We ran PBE on Hf2CO in R-3m and found that its density of states N(E) averaged over approximately E_F ± 0.2 eV is 0.260 states/eV per atom and its mean Fermi speed is 7.010 10⁵ m/s.

We ran r2SCAN on Sc2Ta2Al3 in P6/mmm (under biaxial strain of +1% in the (0001) plane, other dimensions fixed) and found that its density of states N(E) averaged over approximately E_F ± 0.2 eV is 0.541 states/eV per atom.

We ran LAK on LaIr5 in P6/mmm and found that its density of states N(E) averaged over approximately E_F ± 0.2 eV is 1.234 states/eV per atom.

When ordered Ta0.5Nb0.5Ru in P4/mmm (under biaxial strain of +2.25% in the (001) plane) is calculated with r2SCAN, the density of states N(E) averaged over approximately E_F ± 0.2 eV is 0.922 states/eV per atom.

When Be3InPSb2 in P-6m2 is calculated with r2SCAN, the density of states N(E) averaged over approximately E_F ± 0.2 eV is 0.230 states/eV per atom.

We ran PBEsol on CoCuAl2 in P4/mmm and found that its density of states N(E) averaged over approximately E_F ± 0.2 eV is 0.461 states/eV per atom, its mean Fermi speed is 4.874 10⁵ m/s, its spin polarization near E_F is 1.73 % and its largest atomic spin magnetic moment is 0.369 Bohr magnetons.

We ran LDA on Zr4CN3 in Pm-3m and found that its density of states N(E) averaged over approximately E_F ± 0.2 eV is 0.292 states/eV per atom.

When ordered Si0.5Ge0.125Sn0.375 in R3m (under biaxial strain of -1.6% in the (0001) plane) is calculated with r2SCAN, the density of states N(E) averaged over approximately E_F ± 0.2 eV is 0.177 states/eV per atom.

When SnReS4 in P2/m (at 4 GPa) is calculated with rev-vdW-DF2 (remark: doubtful: the average over energy may be far from the value at the Fermi level itself, and can even change the other way), the density of states N(E) averaged over approximately E_F ± 0.2 eV is 0.586 states/eV per atom.

We ran r2SCAN on Ta3W2C5 in R-3m (at 2 GPa) (remark: doubtful) and found that its density of states N(E) averaged over approximately E_F ± 0.2 eV is 0.312 states/eV per atom.

We ran vdW-DF-C09 on tantalum(IV) sulfide in R-3m and found that its density of states N(E) averaged over approximately E_F ± 0.2 eV is 0.485 states/eV per atom.

When Ta2Zr2CN3 in P4/mmm (8 GPa) is calculated with LDA, the density of states N(E) averaged over approximately E_F ± 0.2 eV is 0.353 states/eV per atom.

We ran r2SCAN on Ta2SSe3 in P3m1 and found that its density of states N(E) averaged over approximately E_F ± 0.2 eV is 0.734 states/eV per atom.

We ran RPBE on Cr3MnSe4 in P2/m (+3.6% uniaxial strain along [100], other dimensions held) and found that its density of states N(E) averaged over approximately E_F ± 0.2 eV is 0.767 states/eV per atom, its spin polarization near E_F is -19.99 % and its largest atomic spin magnetic moment is 3.857 Bohr magnetons.

We ran GFN1-xTB (tight binding) on Si5C3Ge2 in R3m (at 10 GPa) (remark: doubtful: the k-mesh, or the interpolation on it, may be too coarse) and found that its density of states N(E) averaged over approximately E_F ± 0.2 eV is 0.173 states/eV per atom.

We ran vdW-DF2 on TiSn2Se6 in R-3 (under biaxial strain of -1.5% in the (0001) plane, other dimensions fixed) and found that its density of states N(E) averaged over approximately E_F ± 0.2 eV is 0.613 states/eV per atom, its ΔE vs. the undeformed cell is 3.676 meV/atom and its average in-plane normal stress (+ tensile, − compressive) is -1.474 GPa.

We ran PBE on CsCl-type LaZn in Pm-3m and found that its density of states N(E) averaged over approximately E_F ± 0.2 eV is 1.070 states/eV per atom and its mean Fermi speed is 4.000 10⁵ m/s.

When Rb2MoHgF6 in Fm-3m is calculated with PBEsol, the density of states N(E) averaged over approximately E_F ± 0.2 eV is 0.763 states/eV per atom, the spin polarization near E_F is 100 % and the largest atomic spin magnetic moment is 1.666 Bohr magnetons.

When MoWO5 in Amm2 is calculated with r2SCAN, the density of states N(E) averaged over approximately E_F ± 0.2 eV is 0.291 states/eV per atom.

We ran PBE on NbW2 in Fmmm and found that its density of states N(E) averaged over approximately E_F ± 0.2 eV is 0.454 states/eV per atom and its mean Fermi speed is 8.013 10⁵ m/s.

When a nanosheet of VZrSe4 (biaxial in-plane strain ε = +3.6%) is calculated with LDA, the density of states N(E) averaged over approximately E_F ± 0.2 eV is 0.698 states/eV per atom, the spin polarization near E_F is 90.35 % and the largest atomic spin magnetic moment is 1.099 Bohr magnetons.

We ran PBEsol on Pd2Si in P-62m (+2.4% uniaxial strain along [1-100]) and found that its density of states N(E) averaged over approximately E_F ± 0.2 eV is 0.205 states/eV per atom, its ΔE vs. the undeformed cell is 2.569 meV/atom and its σ_uniaxial (tensile > 0) is 2.405 GPa.

When PtCu2 in P-3m1 (under biaxial strain of +1.5% in the (0001) plane, other dimensions fixed) is calculated with revPBE, the density of states N(E) averaged over approximately E_F ± 0.2 eV is 0.400 states/eV per atom, the mean Fermi speed is 7.673 10⁵ m/s, the ΔE vs. the undeformed cell is 7.062 meV/atom and the average in-plane normal stress (+ tensile, − compressive) is 5.299 GPa.

When AuNi3In2 in P-6m2 is calculated with revPBE, the density of states N(E) averaged over approximately E_F ± 0.2 eV is 0.574 states/eV per atom.

When HfCo2Si in P4/mmm (+1% strain along [110], no Poisson relaxation) is calculated with PBEsol, the density of states N(E) averaged over approximately E_F ± 0.2 eV is 0.732 states/eV per atom, the ΔE vs. the undeformed cell is 1.102 meV/atom and the σ_uniaxial (tensile > 0) is 2.859 GPa.

When CoRu2Si6 in Immm (in the CoNi2Si6 lattice) is calculated with PBEsol, the density of states N(E) averaged over approximately E_F ± 0.2 eV is 0.316 states/eV per atom.

We ran PBEsol on PbSn in F222 (under biaxial strain of -1% in the (100) plane) and found that its density of states N(E) averaged over approximately E_F ± 0.2 eV is 0.535 states/eV per atom, its ΔE vs. the undeformed cell is 1.796 meV/atom and its average in-plane normal stress (+ tensile, − compressive) is -0.887 GPa.

When TaWSe4 in P-6m2 is calculated with rev-vdW-DF2, the density of states N(E) averaged over approximately E_F ± 0.2 eV is 0.442 states/eV per atom.

When ordered Hf0.5Ti0.5Ge in R-3m is calculated with PBE, the density of states N(E) averaged over approximately E_F ± 0.2 eV is 0.284 states/eV per atom, the mean Fermi speed is 3.938 10⁵ m/s, the orientationally averaged unscreened plasma frequency is 2.388 eV, the Drude plasma frequency for light polarized in the basal plane is 2.267 eV, the Drude plasma frequency for light polarized along c is 2.613 eV and the orientation-averaged ρλ product is 36.92 10⁻¹⁶ Ω m².

When Ti2VMoN2 in Imm2 (uniaxially strained by +2% along [010]) is calculated with r2SCAN, the density of states N(E) averaged over approximately E_F ± 0.2 eV is 0.636 states/eV per atom, the ΔE vs. the undeformed cell is 4.941 meV/atom and the σ_uniaxial (tensile > 0) is 6.704 GPa.

When TiNbSi2 in P4/mmm is calculated with PBE, the density of states N(E) averaged over approximately E_F ± 0.2 eV is 0.634 states/eV per atom, the mean Fermi speed is 3.746 10⁵ m/s, the G_H is 43.22 GPa, the Young's modulus (Voigt–Reuss–Hill average) is 117.0 GPa, the single-crystal elastic constant C11 is 192.2 GPa and the single-crystal elastic constant C12 is 160.2 GPa.

When In2Ga2PSb3 in R3m (in the In2Ga2AsSb3 lattice) is calculated with PBE, the density of states N(E) averaged over approximately E_F ± 0.2 eV is 0.092 states/eV per atom.